Calculated properties

Calculations on CaGa₂Ge₂As₂ (R3̄m, rhombohedral) with r2SCAN+rVV10 yield a bulk modulus of 67 GPa. With DFT-r2SCAN, we obtain for the (010) surface of Nb5Ni2B5 (Cmcm) (no spin) a work function of 4.3 eV. With r2SCAN+rVV10, we obtain for the Ta₄As₃(101̄) surface (C2/m, monoclinic) a surface energy of 1.1 J/m². Calculations on La₃Cu₃Sb₄ (I4̄3d, cubic) with derived from AMSET without the carriers' screening of phonons (r2SCAN's bands fitted to HSE06's, with spin-orbit coupling), and from the phonons' Boltzmann equation (r2SCAN) yield a peak figure of merit with electrons at 300 K for the calculated lattice of 0.24. With DFT-r2SCAN, we obtain for skippenite (Bi₂TeSe₂) (R3̄m, rhombohedral) a formation energy of -0.3 eV per atom. Experimentally, it has a formation enthalpy of -128 kJ/mol. Calculations on Lu₃ZrN₄ (C2/m, monoclinic) with DFT-r2SCAN yield a volume of 13 Å³ per atom. With DFT-r2SCAN, we obtain for V₂Mn₃Fe₄Si₃ (P3̄m1, trigonal) (remark: the magnetic order is undecided) a largest atomic moment of 2.82 μB, a magnetisation of 0.27 T, a size of the spin polarisation at Fermi level of 99 % and a lead of parallel spins over the best other order of 1 meV per magnetic atom. With r2SCAN, with a whole hole, we obtain for Si₂(CN₂)N₂ (Cmc2₁, orthorhombic) (element: C, hole: whole) a first inflection of the C K edge with a whole hole of 287.9 eV, a first peak of the C K edge with a whole hole of 288.2 eV, a cross-section at the first peak of the C K edge with a whole hole of 13.610 Mb and a tallest peak of the C K edge with a whole hole of 288.2 eV. Calculations on Ca2FeOsO6 (P21/c) with r2SCANh yield a volume of 11 Å³ per atom. Calculations on the (103) surface of Os4GaSi3 (P4/mmm) with DFT-PBEsol yield a surface energy of 2.3 J/m². Calculations on TmHO (F4̄3m, cubic) (U: 5, valence: 3) with r2SCAN+U, with Tm³⁺ and U = 5 eV yield a position of the highest filled 4f level by r2SCAN+U of -2.7 eV and a position of the lowest empty 4f level by r2SCAN+U of 3.5 eV. Calculations on TaF₃ (Immm, orthorhombic) with r2SCAN+rVV10 yield a formation energy of -2.9 eV per atom.